Calculations on matlockite-type BaFCl with HSE06@PBE yield a calculated largest Eg near the Fermi energy of 6.815 eV and a calculated HOMO-LUMO gap of 6.815 eV.
With DFT (PBE), we obtain for Te-site Se (Se_Te) (site 3 of 6) in a sheet of Bi3SbTe6 (1 of 12 replaced) a calculated largest Eg near the Fermi energy of 0.771 eV and a calculated HOMO-LUMO gap of 0.771 eV.